Computed values

Crystal; Case; Theory; Remark; Quadrupole coupling eQVzz/h of ²⁷Al [MHz]; Net spin on the atom (in its Voronoi cell) [electrons]
AlN; O(N)-V(Al) pair, charge 0, spin 1, about Cs symmetry, nucleus: Al with 4 N at 1.83 to 1.92 Å, 4.54 Å from the atom with the most spin; r2SCAN on HSE06 geometries; -; -5.71; 0.002
sapphire (Al₂O₃); Mg(Al)-Hᵢ pair, charge +1, spin 1/2, about C1 symmetry, nucleus: Al with 6 O at 1.85 to 1.95 Å, 1.92 Å from the atom with the most spin; DD-PBE0 on HSE06 geometries; this charge is never the stable one; 4.21; -0.005